Q: What does GGA-PBEsol give for a Cu<sub>i</sub><sup>0</sup> center in ordered Sn<sub>0.0625</sub>Ge<sub>0.0625</sub>Si<sub>0.875</sub> (Cm) (48-atom cell)?
A: The calculated energy gap between occupied and unoccupied states is 0.000 eV.

Task: estimate the HSE06+D3 result for Zr<sub>2</sub>TiS<sub>3</sub>Se<sub>3</sub> (R3).
Answer: calculated band gap 0.94 eV

Task: estimate the r²SCAN result for a Li<sub>Mg</sub> center in CaMgCu (P2<sub>1</sub>/c) (1 in 8).
Answer: substitutional energy 0.21 eV

Task: estimate the r²SCAN result for AcOH(110) (F-43m) (8.3 Å film).
Answer: CBM depth below vacuum 0.64 eV

Task: estimate the LAK result for WC-type HfS.
Answer: electronic DOS in a window of about ±0.4 eV centered on the Fermi energy 0.089 states/eV per atom

Q: What does GGA-PBEsol give for a Pd<sub>Rh</sub> center in Sr<sub>6</sub>Rh<sub>2</sub>Ag (P-31m) (25% Pd)?
A: The electronic DOS in a window of about ±0.4 eV centered on the Fermi energy is 0.572 states/eV per atom.

Q: What does GGA-PBEsol give for a Se<sub>Te</sub> center (3-fold site) in BaScAuTe<sub>3</sub> (Cmcm) (1 in 18)?
A: The calculated energy gap between occupied and unoccupied states is 0.191 eV and the calculated largest energy gap near the Fermi level is 0.333 eV.

Q: What does HSEsol give for a La<sub>Pt</sub><sup>0</sup> center in CaLaPt<sub>2</sub>Ni<sub>6</sub>B<sub>2</sub> (P6/mmm) (36-atom cell)?
A: The electronic DOS in a window of about ±0.4 eV centered on the Fermi energy is 0.292 states/eV per atom.

Task: estimate the GGA-PBEsol result for LaFeCoB<sub>2</sub>(100) (I-4m2) (7.3 Å film).
Answer: vacuum work function 3.97 eV

Q: What does TASK give for Cs<sub>2</sub>Sb<sub>2</sub>Al<sub>2</sub>O<sub>7</sub>(10-11) (P-3m1) (8.7 Å film)?
A: The CBM depth below vacuum is 1.31 eV.

Task: estimate the PET-OMat-S (machine-learned potential) result for HgSbTeI (Cm) (remark: without LO-TO splitting).
Answer: highest optical phonon frequency at Γ 169 cm⁻¹

Task: estimate the r²SCAN result for an As<sub>N</sub> center (site 5 of 7) in Ti<sub>7</sub>VCN<sub>7</sub> (R3m) (14.3% As).
Answer: lattice parameter a 3.022 Å, c lattice constant 62.23 Å, average distance from the impurity site to the 6 nearest atoms 2.641 Å and per-atom volume change ΔV/V<sub>0</sub> 8.554 %